{"compound": "MoPtSi", "space_group": "No. 62", "method": "r2SCAN", "11 component of the elastic stiffness tensor in Voigt notation [GPa]": 310, "12 component of the elastic stiffness tensor in Voigt notation [GPa]": 197, "13 component of the elastic stiffness tensor in Voigt notation [GPa]": 199, "22 component of the elastic stiffness tensor in Voigt notation [GPa]": 373, "23 component of the elastic stiffness tensor in Voigt notation [GPa]": 173, "33 component of the elastic stiffness tensor in Voigt notation [GPa]": 426}